First-principles data

When Y$_{3}$NiB$_{5}$C$_{2}$ in No. 63 is calculated with GGA-PBE, the lattice constant a is 3.551 angstrom, the unit-cell edge length b is 15.20 angstrom and the c lattice constant is 9.004 angstrom. When YAlGe in I41md is calculated with GGA-PBE, the formation energy from the elements is -0.61 eV atom⁻¹. When a 2D form of stannic sulfide (SnS$_{2}$) (uniaxial strain of +0.8% parallel to the shortest primitive vector) is calculated with GGA-PBE, the mean NN distance is 2.593 angstrom, the z$_{max}$ − z$_{min}$ of the atomic positions is 2.951 angstrom, the min. S–1NN distance is 2.593 angstrom, the longest S–X distance (X = first-shell neighbor) is 2.605 angstrom and the lateral strain ε$_{lat}$ (in-plane) is -0.149 %. We ran PBEsol+D3(BJ) on Na$_{3}$OCl in No. 221 (under biaxial strain of +2% in the (111) plane) and found that its harmonic average of the effective mass of holes over crystal directions is 1.586 m₀, its ΔE vs. the undeformed cell is 3.005 meV atom⁻¹ and its direction-averaged in-plane stress σ$_{ip}$ (positive for tension) is 1.420 GPa. When tetragonal BaSrHf2O6 in #123 is calculated with GGA-PBEsol, the electron effective mass m* is 0.46 m₀. We ran GGA-PBE on NiCu$_{2}$ in No. 139 and found that its DOS near E$_{F}$ (about ±0.2 eV) is 0.651 states/eV per atom and its mean Fermi velocity ⟨v$_{F}$⟩ is 4.584 10⁵ m/s. We ran r²SCAN on CaZnNI in No. 160 and found that its theoretical density is 5.240 g/cm³, its mean NN distance is 2.512 angstrom, its lattice constant a is 3.639 angstrom, its c lattice constant is 20.42 angstrom and its mean distance between the calcium site and the 3 closest atoms is 2.468 angstrom. When GeSi$_{11}$ in No. 5 is calculated with RPBE (remark: doubtful: it includes the strain energy of another functional's geometry), the formation energy from the elements is 0.01 eV atom⁻¹. We ran DFT-LDA on Ba$_{2}$AgAuBi$_{2}$ in No. 187 and found that its shear modulus (VRH average) is 26.22 GPa, its Hill-averaged Young's modulus is 66.41 GPa, its c$_{11}$ is 108.6 GPa, its c$_{12}$ is 51.34 GPa, its c$_{13}$ is 25.12 GPa and its c$_{33}$ is 50.41 GPa. We ran rev-vdW-DF2 on 1T-FeCl2 in P-3m1 and found that its theoretical density is 3.464 g/cm³, its mean NN distance is 2.449 angstrom, its lattice constant a is 3.472 angstrom, its c lattice constant is 5.819 angstrom and its mean distance between the chlorine site and the 3 closest atoms is 2.449 angstrom. Experimentally, FeCl2 (lawrencite, R-3m) has a density of 3.22 g/cm³ (X-ray cell). When HfTiS$_{4}$ in No. 164 is calculated with optB88-vdW, the atomic volume is 20.9 Å3/atom. We ran GGA-PBEsol on Sr2HfTiO6 in P4/mmm (+1% biaxial strain in the (001) plane) and found that its ΔE vs. the undeformed cell is 2.912 meV atom⁻¹ and its direction-averaged in-plane stress σ$_{ip}$ (positive for tension) is 3.862 GPa. We ran WC on SrMgSi in No. 129 and found that its DOS near E$_{F}$ (about ±0.2 eV) is 0.101 states/eV per atom. We ran GGA-PBEsol on VPtSi in No. 216 and found that its atomic volume is 16.0 Å3/atom. When CdZnSSe in No. 156 (under biaxial strain of -0.5% in the (0001) plane) is calculated with Stillinger-Weber (force field), the ΔE vs. the undeformed cell is 0.504 meV atom⁻¹ and the direction-averaged in-plane stress σ$_{ip}$ (positive for tension) is -0.680 GPa. We ran WC on VTaNbC$_{3}$ in No. 156 and found that its DOS near E$_{F}$ (about ±0.2 eV) is 0.417 states/eV per atom. When calcium titanium trioxide (CaTiO$_{3}$) in No. 160 is calculated with rigid-ion Morse (force field) (remark: doubtful), the lowest zone-center optical phonon frequency (negative if imaginary) is 129.5 1/cm. When lithium aluminum iodide (LiAlI$_{4}$) in No. 115 is calculated with PET-OMat-S+D3(BJ) (machine-learned potential) (remark: without LO-TO splitting), the highest optical phonon frequency at Γ is 320 1/cm. We ran B3PW91 on gallium(III) antimonide (GaSb) in No. 216 (fixed InSb cell) and found that its calculated band-gap energy is 0.00 eV. Experimentally, unstrained GaSb (sphalerite, F-43m) has a band gap of 0.68 eV (298 K). When vacancy-ordered double perovskite Rb2SnBr6 in Fm-3m (-0.75% biaxial strain in the (001) plane) is calculated with GGA-PBEsol, the ΔE vs. the undeformed cell is 0.268 meV atom⁻¹ and the direction-averaged in-plane stress σ$_{ip}$ (positive for tension) is -0.148 GPa. We ran GGA-PBEsol on PdNi2GeSi2 in P4mm (at 4 GPa) and found that its lattice constant a is 3.197 angstrom, its c lattice constant is 14.61 angstrom, its theoretical density is 7.842 g/cm³ and its mean NN distance is 2.325 angstrom. When BaSrTiZrO$_{6}$ in No. 47 is calculated with r²SCAN, the calculated direct gap E$_{g}$,dir is 2.844 eV. When WTeO6 in P4/mmm is calculated with r2SCAN+rVV10, the calculated band-gap energy is 0.86 eV. We ran PBE0+D3(BJ) on CaSrTi2O6 in Pmm2 and found that its calculated direct gap E$_{g}$,dir is 4.697 eV.